First-principles data

When a surface Sb atom (bonded to 3 Ga; level with the surface's top heavy atom; one of 6 alike) of GaSb(110) (clean surface) is calculated with r2SCAN+rVV10, the shortest Sb–Ga bond is 2.63 Å and the longest Sb–Ga bond length is 2.67 Å.